monoclinic ordered Lu2Te0.5S2.5 (Pm) by vdW-DF2 => ΔE_mix vs. P21/m Lu2Te3 and P21/m Lu2S3 17.55 meV per atom